First-principles data

[r2SCAN meta-GGA] bixbyite indium sesquioxide (Ia-3), Os(In) center, 6-fold O-coordinated In site, mean distance 2.18 Å, total magnetic moment 3 μB for q = +2 and 2 μB for q = +1 (remark: from an extrapolated curve; such barriers missed their lab check, and real ones can be far lower): classical electron capture barrier at charge +2 from the configuration coordinate diagram = 0.10 eV, nonradiative electron capture barrier in the Marcus approximation, charge state +2 before capture = 0.11 eV
[HSE06 hybrid DFT] α-aluminium oxide, Li(Al) center, total magnetization (μB): 1 for q = +1, 0 for q = 0 (remark: from an extrapolated curve; such barriers missed their lab check, and real ones can be far lower): classical hole-capture energy barrier from the crossing of the configuration-coordinate curves, initial charge 0 = 0.04 eV, Marcus barrier for hole capture in charge state 0 = 0.06 eV
[r2SCAN meta-GGA] elemental silicon, S(Si)-Sb(Si) pair, total magnetization (μB): 0 for q = +1, 1 for q = 0 (remark: it has rearranged away from the named sites; depends on the cell's size; from an extrapolated curve; such barriers missed their lab check, and real ones can be far lower): classical electron capture barrier at charge +1 from the configuration coordinate diagram = 0.01 eV
[DD-r2SCAN] magnesia, Ni(Mg) center, total magnetization (μB): 2 for q = 0, 1 for q = -1 (remark: such barriers missed their lab check, and real ones can be far lower): classical electron capture barrier at charge 0 from the configuration coordinate diagram = 0.00 eV, nonradiative electron capture barrier in the Marcus approximation, charge state 0 before capture = 0.00 eV
[DD-r2SCAN] monoclinic ZrO2 (P21/c), N on O's site, on the O site with 3 Zr neighbours at a mean 2.09 Å, net spin 1 μB at charge +2 and 0 μB at charge +1, in a metastable form at charge +2 (remark: one charge is never the lowest (negative U); the host also self-traps holes; such barriers missed their lab check, and real ones can be far lower): classical hole-capture energy barrier from the crossing of the configuration-coordinate curves, initial charge +1 = 0.12 eV, Marcus barrier for hole capture in charge state +1 = 0.10 eV
[DD-r2SCAN] cubic yttrium(III) oxide, F(O) center, overall spin moment 1 μB when the defect charge is 0, 0 μB when it is -1, metastable arrangement when it is 0 (remark: it has rearranged away from the named sites; such barriers missed their lab check, and real ones can be far lower): classical electron capture barrier at charge 0 from the configuration coordinate diagram = 0.09 eV, nonradiative electron capture barrier in the Marcus approximation, charge state 0 before capture = 0.08 eV
[HISS] baddeleyite-type hafnium dioxide, N(O)-Ta(Hf) pair, 3-fold Hf-coordinated O site, mean distance 2.08 Å, total magnetic moment 1 μB for q = +3 and 0 μB for q = +2, metastable configuration for q = +2 (remark: one charge is never the lowest (negative U); the pair isn't bound at some charges; such barriers missed their lab check, and real ones can be far lower): classical electron capture barrier at charge +3 from the configuration coordinate diagram = 1.76 eV, nonradiative electron capture barrier in the Marcus approximation, charge state +3 before capture = 1.40 eV
[DD-r2SCAN] β-Ga2O3 (C2/m), P on O's site, on the O site with 3 Ga neighbours at a mean 1.91 Å, net spin 1 μB at charge 0 and 0 μB at charge -1 (remark: one charge is never the lowest (negative U); the host also self-traps holes; from an extrapolated curve; such barriers missed their lab check, and real ones can be far lower): classical hole-capture energy barrier from the crossing of the configuration-coordinate curves, initial charge -1 = 1.83 eV
[r2SCAN meta-GGA] wurtzite AlN (P63mc), C on Al's site, net spin 0 μB at charge +1 and 1 μB at charge 0 (remark: one vibration describes it poorly; the carrier changes its orbital on the way; from an extrapolated curve; such barriers missed their lab check, and real ones can be far lower): classical electron capture barrier at charge +1 from the configuration coordinate diagram = 0.10 eV, nonradiative electron capture barrier in the Marcus approximation, charge state +1 before capture = 0.00 eV, classical hole-capture energy barrier from the crossing of the configuration-coordinate curves, initial charge 0 = 1.53 eV, Marcus barrier for hole capture in charge state 0 = 0.25 eV
[DD-r2SCAN] 4H-carborundum, Mg(Si)-Ti(Si) pair, hk configuration on Si sites, total magnetic moment 3 μ_B for q = +1 and 2 μ_B for q = 0 (remark: the spin is unsure; the pair isn't bound at some charges; such barriers missed their lab check, and real ones can be far lower): classical hole-capture energy barrier from the crossing of the configuration-coordinate curves, initial charge 0 = 0.00 eV, Marcus barrier for hole capture in charge state 0 = 0.00 eV
[HISS] beta-trisilicon tetranitride, Tc(Si) center, total magnetization (μB): 3 for q = -4, 2 for q = -5 (remark: one charge is never the lowest (negative U); an unsure charge correction; such barriers missed their lab check, and real ones can be far lower): classical electron capture barrier at charge -4 from the configuration coordinate diagram = 0.26 eV, nonradiative electron capture barrier in the Marcus approximation, charge state -4 before capture = 0.25 eV
[DD-r2SCAN] gallium(III) nitride, As(N)-B(Ga) pair, total magnetization (μB): 1 for q = +1, 0 for q = 0 (remark: from an extrapolated curve; such barriers missed their lab check, and real ones can be far lower): classical hole-capture energy barrier from the crossing of the configuration-coordinate curves, initial charge 0 = 0.06 eV
[HSE06 hybrid DFT] A-lanthanum(III) oxide, C(O) center, total magnetization (μB): 1 for q = -1, 0 for q = -2 (remark: such barriers missed their lab check, and real ones can be far lower): classical electron capture barrier at charge -1 from the configuration coordinate diagram = 0.28 eV, nonradiative electron capture barrier in the Marcus approximation, charge state -1 before capture = 0.27 eV
[HSE06 hybrid DFT] zinc(II) oxide, Cu(Zn)-V(Zn) pair, overall spin moment 2 μB when the defect charge is -1, 1 μB when it is -2, metastable arrangement when it is -1 (remark: the carrier changes its orbital on the way; such barriers missed their lab check, and real ones can be far lower): classical electron capture barrier at charge -1 from the configuration coordinate diagram = 0.17 eV, nonradiative electron capture barrier in the Marcus approximation, charge state -1 before capture = 0.24 eV, Marcus barrier for hole capture in charge state -2 = 0.10 eV
[HISS] hafnium zirconate (Pc), C(O) center, on the O sublattice with 2 Hf and 2 Zr neighbours, average bond length 2.19 Å, total magnetization 0 μB for q = +4 and 1 μB for q = +3, in a metastable structure at q = +4 (remark: it has rearranged away from the named sites; the host also self-traps holes; such barriers missed their lab check, and real ones can be far lower): classical hole-capture energy barrier from the crossing of the configuration-coordinate curves, initial charge +3 = 0.39 eV, Marcus barrier for hole capture in charge state +3 = 0.29 eV
[r2SCAN meta-GGA] HfSiO4 (I41/amd), N on O's site, net spin 1 μB at charge +2 and 0 μB at charge +1, in a metastable form at charge +2 (remark: one charge is never the lowest (negative U); the same atoms are lower as another defect; the spin is unsure; from an extrapolated curve; such barriers missed their lab check, and real ones can be far lower): classical hole-capture energy barrier from the crossing of the configuration-coordinate curves, initial charge +1 = 0.21 eV, Marcus barrier for hole capture in charge state +1 = 0.22 eV